Calculated properties

[GGA-PBEsol] Ga2ZnCuBa (I-4m2, no. 119), with the lattice vectors of BaAuZnGa2: electronic DOS in a window of about ±0.2 eV centered on the Fermi energy = 0.639 states/eV per atom, intraband plasma frequency ω_p (isotropic average) = 4.600 eV, ω_p (basal plane) = 4.559 eV, ħω_p,c = 4.682 eV, product of resistivity and electron mean free path, averaged over directions = 14.10 10⁻¹⁶ Ω m², basal-plane ρλ = 13.12 10⁻¹⁶ Ω m²
[HSE12s] Y3Au2Ga (P4/mmm): electronic DOS in a window of about ±0.2 eV centered on the Fermi energy = 0.453 states/eV per atom
[MACE-MPA-0 (machine-learned potential)] Zn3Ni2Rh (P4/mmm, no. 123): formation energy per atom = -0.30 eV/atom
[WC] SnAgCu (R-3m, no. 166): electronic DOS in a window of about ±0.2 eV centered on the Fermi energy = 0.316 states/eV per atom
[r²SCAN] Hf3Zn2CdGa6 (C2/m): volume = 16.8 Å^3/atom
[PET-OMAD-S (machine-learned potential)] TiTaSi2As2 (P4mm, no. 99) (remark: without LO-TO splitting): ω_max(Γ) = 415 cm^-1
[HSE] Al4Sn3InLa2 (Amm2, no. 38): volume = 24.8 Å^3/atom
[r2SCAN+D3(BJ)] Zn2RuZr2 (I4/mmm, no. 139) (remark: doubtful: it includes the strain energy of another functional's geometry): formation energy per atom = -0.34 eV/atom